Simulation summary

O-site C complexed with added H near the boundary between amorphous Al2O3 and the (001) face of bixbyite In2O3, in the bixbyite In2O3 region, d = 2.5 Å from interface 1
functional: HSE06
remark: one site in one model; one charge is only metastable; the passivant doesn't stay bonded at the defect; includes a wider rearrangement of the stack; its depth differs with its charge; this method missed its lab check
position of the +5/+4 defect level above the bixbyite In2O3 valence band maximum: 2.93 eV
position of the +3/+2 defect level above the bixbyite In2O3 valence band maximum: 4.12 eV
position of the +3/-1 defect level above the bixbyite In2O3 valence band maximum: 2.88 eV